* wurtzite ZnO (space group P63mc), Ag on Zn's site next to F on O's site, in its lowest form at each charge: r2SCAN (remark: not checked against measurements) relaxation volume ΔV_rel of the 0 charge state 10.4 Å3, rate of change of formation energy with (001) in-plane biaxial tensile strain at charge 0 -94 meV/%, minimum ∂E_form/∂ε over orientations, uniaxial tension along [100] with lateral relaxation, charge state 0 -26 meV/%, strain sensitivity of the defect formation energy under [100] uniaxial tensile stress, signed maximum over orientations (q = 0) -24 meV/%
* a free-standing (100) film of 6 cation layers cut from antipolar orthorhombic (Pbca) ZrO2, indexed on a 10.1 × 5.3 × 5.1 Å cell, at -3% biaxial strain, bare: r2SCAN+rVV10 (remark: this method missed its lab check; it may have no barrier to the lower form; only metastable) percentage change from bulk in the separation of cation layers 1 and 2 (labelled from the surface whose vacuum level is higher) 12.1 %, percentage change from bulk in the separation of cation layers 2 and 3 (labelled from the surface whose vacuum level is higher) 0.6 %, percentage change from bulk in the separation of cation layers 3 and 4 (labelled from the surface whose vacuum level is higher) 0.1 %, percentage change from bulk in the separation of cation layers 4 and 5 (labelled from the surface whose vacuum level is higher) 0.1 %, percentage change from bulk in the separation of cation layers 5 and 6 (labelled from the surface whose vacuum level is higher) 9.8 %
* a single Sb adatom on Si(111), with one Cl on each top Si atom: rev-vdW-DF2 (remark: not checked against measurements; the adatom is metastable, as it's lower once it enters or rearranges the surface) atomic adsorption energy with respect to the isolated atom (negative means binding) -0.164 eV
* reaction in which HO2⁻ in water oxidizes the silicon–silicon bond of the Si model cluster Si(SiH3)F2-SiH3, 1 further explicit water, etchant at 1 mol/L, multistep oxidation: PBE0-D3(BJ)/SMD//B3LYP-D4 (remark: this method missed its lab check; no saddle was found, so a constrained structure stands in for it; with so few waters the separated reactants lie too high, so the etchant seems too reactive) ΔG of TS1 for Si-O bond formation at 25 °C with respect to the separate reactants 26.1 kJ mol⁻¹
* (CH3)2NNH2* dissociation into CH3N(CH2)NH2* + H* on the Mo(110) surface at an acac coverage of 2.3 nm⁻², 1.75 nm² cell, acac: acetylacetonate: optB88-vdW//rev-vdW-DF2 (remark: the same calculation in rev-vdW-DF2 missed its lab check on clean surfaces' barriers; the layer has a lower arrangement that the search missed) transition-state energy relative to the adsorbed reactant 0.57 eV
* elementary step CH3OH* → CH3* + OH* over Rh(111) in the presence of 3.0 preadsorbed PF3 species per nm², 1.01 nm² cell: harmonic transition-state theory on r2SCAN+rVV10//rev-vdW-DF2 (remark: the same calculation in rev-vdW-DF2 missed its lab check on clean surfaces' barriers; the slab's lower magnetic state isn't used) base-10 logarithm of the forward reaction rate constant in s⁻¹ at 200 °C -6.4, base-10 logarithm of the forward reaction rate constant in s⁻¹ at 300 °C -3.0, base-10 logarithm of the forward reaction rate constant in s⁻¹ at 400 °C -0.6, base-10 logarithm of the per-site reverse rate constant in s⁻¹ at 300 °C and unit coverages -6.5, decadic logarithm of the reactive sticking coefficient at 300 °C in the absence of blocking by the layer -11.5
* InGaZnO4 (space group P2/m), Sn on In's site next to W on In's site, with its cations ordered, on the In site with 6 O neighbours at a mean 2.19 Å and the In site with 6 O neighbours at a mean 2.19 Å, net spin 1 μB at charge +3 and 2 μB at charge +2, in a metastable form at charge +3: HSE06 (remark: the pair isn't bound at some charges; such energies were too low in their lab check) E_opt (vertical), electron photoionization to the conduction band from charge +2 1.78 eV, Eem^vert (h⁺ capture, initial q = +2) 1.24 eV
* indium zinc oxide (amorphous, 5 In per 1 Zn), O atom (bonded to 3 In at 2.05 to 2.06 Å), defect-free, quenched sample 5: HSE06 on r2SCAN geometries (remark: such values missed their lab check; a learned potential made the glass) nuclear quadrupole coupling constant C_Q of ¹⁷O 5.60 MHz
* silicon carbodiimide nitride (space group Aea2, orthorhombic), substitutional Cd on the Si site, with chemical potentials relative to the elements of -0.08 eV for Cd and -2.98 eV for Si: r2SCAN with HSE06 band edges (remark: the host itself is unstable; the chemical potentials are unsure; not converged with the cell's size; an unsure finite-size correction; not checked against measurements) ΔEf(q = -4) with the Fermi energy at the VBM 18.16 eV
* (-111) facet of monoclinic HfO2 hydroxylated to 2.3 terminal and 2.3 bridging OH sites per nm², band of the Ta-Cl stretch of Cl bonded to Hf and Ta (mixed with the Ta-Cl stretch of Cl bonded to Ta; one mode per cell) at the reacting site after the step O-H* + TaCl5 → O-TaCl4* + HCl, 1.3 nm² cell: r2SCAN+rVV10 (remark: such values missed their lab check in r2SCAN+rVV10; the product may have lower forms; less sure, as it couples to atoms that were held) harmonic normal-mode frequency 317 cm-1, harmonic band position after H → D exchange 316 cm-1
* a Ga vacancy near the interface of SiO2 on the polar faces of Al0.25Ga0.75N, 1.2 Å into the Al0.25Ga0.75N from interface 2, the N face, (000-1), of Al0.25Ga0.75N against SiO2, at a site bonded to 4 N: r2SCAN (remark: one site in one model; a metastable level in HSE06; includes a wider rearrangement of the stack; not converged with the cell's size; the same calculation in HSE06 missed its lab check) thermodynamic charge transition level ε(+1/0) referenced to the Al0.25Ga0.75N valence band maximum 1.39 eV
* a single Pd adatom at an A step (with a square microfacet) of Co(0001): transition-state theory on RPBE (remark: the same calculation in r2SCAN+rVV10 missed its lab check on barriers) hop frequency per pathway along the bottom of the step at 25 °C 1.9e+06 s⁻¹, hop frequency per pathway along the bottom of the step at 100 °C 3.3e+07 s⁻¹, hop frequency per pathway along the bottom of the step at 250 °C 8.5e+08 s⁻¹, hop frequency per pathway along the bottom of the step at 400 °C 5.1e+09 s⁻¹